Simulation summary

HSE06-D3(BJ)//r2SCAN+rVV10 with a ωB97M-V cluster correction gives the etch step (*N)2(*NH)SiH + HF(g) + HF(g) → (*N)(*NH)SiHF + *NH + HF(g) (HF breaking the Si-N back bond (to *N), with a second HF as the proton's relay) on β-Si3N4(0001) at 6.0 Si-H/nm² plus 6.0 NH/nm² (supercell cross-section 1.50 nm²) (remark: r2SCAN+rVV10 missed its lab check on barriers) an E(TS) − E(adsorbed reactants) of 0.85 eV, a ΔETS vs. isolated reactants of -0.05 eV and a reverse barrier from the adsorbed products of 0.30 eV.
rev-vdW-DF2//r2SCAN+rVV10 gives the etch step H(g) → H (on its neighbour Si), with the surface's Si-Si parted (the first reaction of H• near the Si-Si back bond of (*GeCl)(*Si)2SiCl) on Si0.5Ge0.5(100)-(2×1) with its dimer atoms each bearing one Cl (near the site: one Si atom starts bonded to Si at 2.36, Si at 2.36, Si at 2.39, Ge at 2.41 Å, 1.22 nm² cell) (remark: r2SCAN+rVV10 missed its lab check on barriers; another bond may react more easily; one random arrangement of the alloy; semilocal DFT tends to lower or remove radicals' barriers; the saddle may be that of another motion) a forward activation barrier starting from the adsorbed reactant of 0.02 eV, a ΔETS (relative to the separated reactants) of -0.05 eV, a reverse activation energy of 1.08 eV and an effective activation energy Ea,eff (largest uphill climb from any state to a later one) of 0.02 eV.
HSE06-D3(BJ)//r2SCAN+rVV10 predicts that the etch step (*Ge)2(*GeI)GeI + I2(g) → (*Ge)(*GeI)GeI2 + *GeI (I2 breaking the Ge-Ge back bond) on germanium (100) surface in the 2×1 reconstruction with one iodine atom at each end of every dimer (supercell cross-section 1.28 nm²) (remark: r2SCAN+rVV10 missed its lab check on barriers; a barrierless path may exist; a higher saddle may lie on the way; a lower path may exist; its electronic state is in doubt; the saddle may be that of another motion) has an E(TS) − E(adsorbed reactants) of 1.93 eV, a ΔETS vs. isolated reactants of 1.49 eV, a reverse activation energy of 0.56 eV and a largest energy rise from any state to a later one on the reaction profile (overall barrier) of 1.93 eV.
ωB97M-V//r2SCAN+rVV10 gives the reaction H2S(g) → SH* + H* (dissociative adsorption; SH goes to the Ga atom and H to the As atom) at two bonded surface atoms (bare Ga and bare As) on GaAs(110) clean surface (periodic surface cell, 1.35 nm²) (remark: r2SCAN+rVV10 missed its lab check on barriers) a surface reaction barrier from the adsorbed reactant, E_act of 1.18 eV, an energy of the transition state above the separated reactants of 0.42 eV and a reverse activation energy of 1.36 eV.
rev-vdW-DF2//r2SCAN+rVV10 gives the reaction Si-H* + Fe(iPr-amd)2 → Si-Fe(iPr-amd)* + HiPr-amd (ligand exchange on a hydrogen-ended surface; iPr-amd = N,N'-diisopropylacetamidinato) on Si(100) (2×1) surface with two H per dimer, one on each dimer atom (periodic surface cell, 1.18 nm²) (remark: not checked against measurements; crowded by its periodic images) a surface reaction barrier from the adsorbed reactant, E_act of 0.57 eV, an energy of the transition state above the separated reactants of -0.23 eV and a reverse barrier from the adsorbed products of 0.74 eV.
HSE06-D3(BJ)//r2SCAN+rVV10 predicts that the reaction Y-O-H* + GaMe3 → Y-O-GaMe2* + CH4 (next cycle's ligand exchange; following O-H* + YCp3 → O-Y(C5H5)2* + CpH and then O-Y(C5H5)2* + H2O → O-Y(C5H5)(OH)* + CpH and then O-Y(C5H5)(OH)* + H2O → O-Y(OH)2* + CpH; the grafted Y is bonded to three O and one OH of the surface) on α-cristobalite SiO2(101) with 4.9 single silanols per nm² (1.63 nm² cell) (remark: r2SCAN+rVV10 missed its lab check on barriers; a surface group had already gained or lost an atom, unlike in the equation; the starting fragment isn't quite the equation's) has an E(TS) − E(adsorbed reactants) of 1.42 eV, a ΔETS (vs. separated reactants) of 0.02 eV and a reverse barrier from the adsorbed products of 1.60 eV.
r2SCAN+rVV10 gives the reaction AlCl3 → AlCl2* + Cl* (dissociative adsorption) on anatase TiO2(101), bare (slab area 1.16 nm² per cell) (remark: this method missed its lab check on barriers) an E(TS) − E(adsorbed reactants) of 0.98 eV, a ΔETS (vs. separated reactants) of -1.76 eV and a reverse activation energy of 0.90 eV.